Simulation summary

| Crystal | Space group | Method | Bulk modulus [GPa] |
|---|---|---|---|
| ZnSiPAs | Cc | MACE-MPA-0 (machine-learned potential) | 82 |
| rhombohedral VInO3 | R-3 | CHGNet 0.3.0 (machine-learned potential) | 132 |